[DFT-PBEsol] Cu2ZrS3, 2D form: electron affinity = 4.7 eV
[vdW-DF] Ba2InO3Cl (P4/nmm), (100) surface, 4.2 Å film: electron affinity = 3.0 eV
[HISS] Tl2ZnF4 (I4/mmm), (001) surface, 20.7 Å film: electron affinity = 1.8 eV
[rSCAN] WMoS4, neutral Mo vacancy in a sheet, 24-atom cell: electron affinity = 5.7 eV
[DFT (r2SCAN)] ZnBi2F12, 2D form: electron affinity = 7.8 eV
[GAM] HfTiNi2Si2 (R3m), (11-20) surface, 4.0 Å film: electron affinity = 3.7 eV
[DFT (r2SCAN)] monoclinic In3GaPSb3(010) slab (Cm, monoclinic), film thickness 8.8 Å: electron affinity = 3.8 eV
[DFT (LDA)] hexagonal Y2CS(11-20) slab (P63/mmc, hexagonal), film thickness 9.2 Å: electron affinity = 3.6 eV